Computed values

Crystal & Space group & Theory & Remark & Total energy with respect to the body-centered cubic phase [meV per atom] \\
\hline
copper & - & RPBE & doubtful: it includes the strain energy of another functional's geometry & -36.75 \\
hexagonal close-packed niobium metal & - & PBEsol & doubtful: it includes the strain energy of another functional's geometry & 307.3 \\
hcp Cr & P63/mmc & PBE & doubtful & 407.2 \\
hcp tantalum metal & - & TPSS & doubtful: it includes the strain energy of another functional's geometry & 290.4 \\
fcc zirconium & - & SCAN & doubtful: it includes the strain energy of another functional's geometry & -47.88 \\
ytterbium & P6$_{3}$/mmc & PET-OMat-S (machine-learned potential) & - & -127.9 \\
hcp In & P63/mmc & PBEsol & doubtful: it includes the strain energy of another functional's geometry & -8.21 \\
hexagonal close-packed potassium metal & - & PET-OMAD-S (machine-learned potential) & - & -0.08 \\
hcp molybdenum & - & PET-OMat-S (machine-learned potential) & - & 443.6 \\
hcp lithium metal & P6$_{3}$/mmc & PBE & doubtful: it includes the strain energy of another functional's geometry & -5.01 \\
barium metal & Fm-3m & PET-OMAD-S (machine-learned potential) & - & -5.09 \\
Ti & P6/mmm & PET-OMat-S (machine-learned potential) & - & -106.0 \\
hexagonal close-packed nickel & - & EAM (force field) & - & -45.77 \\